Computed values

Compound  Symmetry  System  Functional  Remark  Result
amorphous indium gallium zinc oxide with an atomic ratio of In:Ga:Zn = 1:1:2  -  In atom (bonded to 5 O; 2.85 Å from the defect) at interstitial H (charge -1; as a hydroxyl; nearest metals In at 2.5 Å, In at 2.6 Å, Zn at 2.6 Å, Zn at 2.8 Å and In at 2.9 Å)  LAK on r2SCAN geometries  such values missed their lab check, which had only other elements; a learned potential made the glass; metals trap two of the electrons, and in HSE06 such forms are almost never as stable as charge +1  ¹¹⁵In quadrupole coupling C_Q (eQV_zz/h) -338 MHz
diamond cubic silicon  -  B at an interstitial site, net charge -1 e  DFT-r2SCAN  such values missed their lab check; one k-point can split like atoms by about 0.3 eV; the frozen core may make Si's shifts 10 to 20% too large  initial-state ΔE_B(Si 2p) w.r.t. perfect crystal (one atom at r = 3.2 Å from defect center, higher-valued of 2 site types at this r) 0.00 eV; Si 2p binding energy shift relative to defect-free bulk in the initial-state approximation (single atom 3.7 Å from the defect centre) -0.29 eV; initial-state Si 2p ΔBE referenced to the defect-free host (1 atom, distance to defect center 3.9 Å, algebraic minimum over 2 nonequivalent sites at that distance) -0.40 eV; initial-state Si 2p core-level binding energy shift relative to the pristine crystal, averaged over 2 atoms at 3.9 Å from the defect center (higher value of 2 inequivalent site types at that distance) -0.26 eV; Si 2p binding energy shift relative to defect-free bulk in the initial-state approximation (single atom 4.0 Å from the defect centre) -0.16 eV; Si 2p binding energy shift relative to defect-free bulk in the initial-state approximation (single atom 4.1 Å from the defect centre) -0.18 eV
amorphous indium gallium zinc oxide with an atomic ratio of In:Ga:Zn = 2:1:1  -  O atom (bonded to 2 In and 1 Ga; 2.55 Å from the defect) at interstitial H (charge -1; as H on metal; nearest metals Zn at 1.7 Å, In at 2.0 Å, Ga at 2.7 Å, In at 3.2 Å and In at 3.3 Å)  HSE06 on r2SCAN geometries  such values missed their lab check; a learned potential made the glass; usually not the lowest form at this charge  electric quadrupole coupling constant C_Q of the O-17 nucleus 5.78 MHz
amorphous In-Ga-Zn oxide (In:Ga:Zn = 4:2:3)  -  In atom (bonded to 5 O; 3.60 Å from the defect) at an O vacancy holding one H (charge -1; as H on metal; the missing O was bonded to 1 In, 1 Ga and 1 Zn; nearest metals Ga at 1.4 Å, In at 1.8 Å, Zn at 2.2 Å, In at 3.2 Å and Zn at 3.3 Å)  LAK on r2SCAN geometries  such values missed their lab check, which had only other elements; a learned potential made the glass; it may ionize in a larger cell; metals trap two of the electrons, and in HSE06 such forms are almost never as stable as charge +1  ¹¹⁵In quadrupole coupling C_Q (eQV_zz/h) 199 MHz
the reaction MoOCl4* + B* → MoOCl3* + BCl* on Mo(110) precovered with 23.2 B per nm²  -  1.12 nm² cell  harmonic transition-state theory on rev-vdW-DF2  this method missed its lab check on clean surfaces' barriers; an adsorbed state may be short-lived; the barrier may be too high, as the path starts above the reactants' lowest state; DFT didn't follow the whole path  log10 k_fwd (s⁻¹ per site, unit coverages) at 200 °C 0.7; log10 k_fwd (s⁻¹ per site, unit coverages) at 300 °C 2.6; log10 k_fwd (s⁻¹ per site, unit coverages) at 400 °C 4.0
decomposition of Si3H8* into SiH3SiH2* + SiH3* on the Si-terminated (021) facet of TiSi2 in the C49 structure (cell axes a < c < b)  -  -  r2SCAN+rVV10//rev-vdW-DF2  not checked against measurements; an adsorbate has partly split  reaction energy with each species adsorbed separately -1.22 eV
pair of neutral S and Kr atoms in vacuum  -  lowest electronic state found, classical scattering, repulsive part of the potential, vs. center-of-mass energy  scalar-relativistic Hartree-Fock  not checked against measurements  transport cross-section σ_tr at E = 100 eV 4.03 Å²; transport cross-section σ_tr at E = 300 eV 2.34 Å²; transport cross-section σ_tr at E = 1000 eV 1.11 Å²; transport cross-section σ_tr at E = 3000 eV 0.525 Å²
gaseous NbBr⁺  -  cation of: niobium monobromide  ωB97M-V//ωB97X-D3(BJ)  -  spin multiplicity of the lowest electronic state 4
3C-silicon carbide  F-43m  H substitutional on C  r2SCAN with HSE06 band edges  -  (0/+1) donor level above the valence band 2.09 eV; (0/+1) donor level below the conduction band 0.14 eV
gas-phase dissociation SiH2(NCMe) → SiH(NCMe) + H  -  NCMe: acetonitrile  B2GP-PLYP-D3(BJ)//ωB97X-D3(BJ)  not checked against measurements  energy required to break the bond at T = 0 K 3.07 eV
AlCl3 adsorbate on Al3Ta(110), Al-terminated  -  -  RPBE//rev-vdW-DF2  the same calculation in rev-vdW-DF2 missed its lab check on binding energies  Gibbs free energy change on adsorption (harmonic) at 200 °C and 10 Pa -0.19 eV; Gibbs free energy change on adsorption (harmonic) at 300 °C and 10 Pa 0.07 eV; Gibbs free energy change on adsorption (harmonic) at 400 °C and 10 Pa 0.31 eV
clean tungsten (110) surface  -  MoCl5 adsorbed on a full inhibitor layer of 2,2,6,6-tetramethyl-3,5-heptanedione (enol) (bound by Hthd → C11H19O2* + ½ H2; 1.3 per nm²), lateral cell area: 1.48 nm²  transition-state theory on rev-vdW-DF2//r2SCAN+rVV10  not checked against measurements; with estimated vibrations  Arrhenius activation energy of molecular desorption at 400 °C 2.30 eV; log10 k_des (k_des in s⁻¹) for desorption of the intact molecule at 250 °C -3.5; log10 k_des (k_des in s⁻¹) for desorption of the intact molecule at 400 °C 1.5; log10 k_des (k_des in s⁻¹) for desorption of the intact molecule at 550 °C 4.6